DFT results

Within r2SCAN+SOC, a neutral vacancy on the barium sublattice ($\mathrm{V_{Ba}}$) in BaCaGa$_2$Si$_2$ (#194) (supercell of 36 atoms) is found to have a density of states within about 0.4 eV of the Fermi level of 0.326 states/eV per atom.

Within r2SCAN, BaSrNi$_4$Zn$_6$ (#38) is found to have a density of states within about 0.4 eV of the Fermi level of 0.532 states/eV per atom and an energy of mixing from SrNi2Zn3 and BaNi2Zn3 in the Cmcm structure of 5.072 meV/atom.

A germanium atom occupying a gallium lattice site ($\mathrm{Ge_{Ga}}$) (site 2 of 2) in hexagonal digallium trisulfide (sublattice concentration 1/12) was studied in HSE06, where its computed gap between filled and empty levels equals 0.000 eV.

Ni$_2$AgAl$_3$ (#156) was studied in MS-PBEl, where its density of states within about 0.4 eV of the Fermi level equals 0.478 states/eV per atom.

The (001) surface of BaNCOI (Pnma) (17.7 Å film) was studied in HSE06, where its computed smallest direct gap equals 4.988 eV.

Within HISS, a neutral vacancy on the lanthanum sublattice ($\mathrm{V_{La}}$) in LaRuRhAs$_2$ (#119) (supercell of 25 atoms) is found to have a density of states within about 0.4 eV of the Fermi level of 0.330 states/eV per atom.

A neutral indium antisite on the zirconium site ($\mathrm{In_{Zr}}$) in ZrInSb$_2$ (#38) (24-atom supercell, referenced to the pure elements) was studied in PBEsol, where its formation energy equals 2.39 eV.

The (10-11) surface of TiCo6Sn6 (P6/mmm) (4.0 Å film) was studied in r2SCAN (remark: doubtful), where its work function equals 4.53 eV.

Within r2SCAN, Rb$_2$ZrCl$_2$I$_4$ (#12) is found to have a volume of 38.8 Å³ per atom.

A bismuth atom occupying a germanium lattice site ($\mathrm{Bi_{Ge}}$) (next to 6 Hf and 3 Pd) in HfPdGe (#157) (sublattice concentration 1/9) was studied in HSE06, where its density of states within about 0.4 eV of the Fermi level equals 0.220 states/eV per atom.

A copper atom occupying a magnesium lattice site ($\mathrm{Cu_{Mg}}$) in MgY$_2$Rh (#123) (sublattice concentration 1/8) was studied in r2SCAN, where its substitution energy equals 0.24 eV.

A tin atom occupying a silicon lattice site ($\mathrm{Sn_{Si}}$) in LaMn$_2$BSi$_2$ (#123) (sublattice concentration 1/8) was studied in r2SCAN (remark: doubtful), where its density of states within about 0.4 eV of the Fermi level equals 0.440 states/eV per atom, its spin polarisation near the Fermi level equals 11.64 % and its net spin moment of the cell equals 8.054 μB.